Simulation summary

* monoclinic Pt2Fe2Zr4SbAs3 (C2): MACE-MPA-0 (machine-learned potential) Voigt–Reuss–Hill shear modulus 51.15 GPa, VRH Young's modulus 137.8 GPa, ω_max(Γ) of the simulation cell 253.1 1/cm, enthalpy of mixing ΔH_mix from the I-42d end members Zr2FePtSb2 and Zr2FePtAs2 11.41 meV atom⁻¹, Hill-averaged Poisson ratio 0.347, polycrystalline longitudinal elastic wave velocity vl 4.927 km s⁻¹
* rhombohedral Cu2MgBa (R-3m): GGA-PBEsol calculated energy gap 0.00 eV
* TiCu2Al (Fm-3m), Mn substituting for Ti, 1 in 8: PBEsol+DMFT largest paramagnetic-state d-shell local moment at long times 3.571 μB, largest instantaneous d-shell moment m_inst 3.700 μB
* monoclinic V2ZrHfS8 (C2/m), 2D sheet, 1 layer: r²SCAN work function Φ 6.24 eV